DFT results

Fe₂SnGe (Fm-3m, #225) | mBEEF | heat of formation 0.28 eV per atom
HfPt6Ga (P4/mmm) | DFT (r2SCAN) | heat of formation -0.81 eV per atom